DFT results

crystal	symmetry	case	method	remark	transverse orbital magnetoresistance Δρ/ρ (averaged over three axes, with field times mean free path at 100 T nm) [%]	transverse orbital magnetoresistance Δρ/ρ (averaged over three axes, with field times mean free path at 1000 T nm) [%]	longitudinal orbital magnetoresistance Δρ/ρ (averaged over three axes, with field times mean free path at 100 T nm) [%]	longitudinal orbital magnetoresistance Δρ/ρ (averaged over three axes, with field times mean free path at 1000 T nm) [%]
LaNi2Sn2	I4/mmm	r2SCAN structure	PBEsol + Boltzmann transport with a constant mean free path	not checked against measurements	1.0	22	0.42	9.4
NiW2B2	Immm	r2SCAN structure, axes a < b < c	LAK + Boltzmann transport with a constant mean free path	not checked against measurements	3.3	80	1.5	30
filled skutterudite Os4LaP12	Im-3	r2SCAN structure	r²SCAN + Boltzmann transport with a constant mean free path	not checked against measurements	0.78	31	0.49	22
Zn4Pt4La3	Immm	r2SCAN structure, axes a < b < c	HSE06 + Boltzmann transport with a constant mean free path	not checked against measurements	2.9	62	1.5	21
Ga8Cu3Lu3	Immm	r2SCAN structure, axes a < b < c	PBEsol + Boltzmann transport with a constant mean free path	not checked against measurements	3.8	77	1.5	25
Zn2Sc	P63/mmc	r2SCAN structure	LAK + Boltzmann transport with a constant mean free path	not checked against measurements	4.4	76	2.3	31
InPd2La2	P4/mbm	r2SCAN structure	r²SCAN + Boltzmann transport with a constant mean free path	not checked against measurements	3.8	75	1.8	26
Mg4BaGe3	P4/mmm	r2SCAN structure	HSE06 + Boltzmann transport with a constant mean free path	not checked against measurements; its Fermi surface is small, so slight doping could change this greatly	4.7	180	0.20	1.3
Rh2Ge	Pnma	r2SCAN structure, axes b < a < c	r²SCAN + SOC + Boltzmann transport with a constant mean free path	not checked against measurements	2.8	68	0.97	18
Ru2LaSi2	I4/mmm	r2SCAN structure	r²SCAN + SOC + Boltzmann transport with a constant mean free path	not checked against measurements	0.46	18	0.12	3.0
HfGa2	I41/amd	r2SCAN structure	r²SCAN + SOC + Boltzmann transport with a constant mean free path	not checked against measurements	2.5	55	1.1	23
Zr5Ir3	P63/mcm	r2SCAN structure	HSE06 + Boltzmann transport with a constant mean free path	not checked against measurements	5.2	97	2.6	30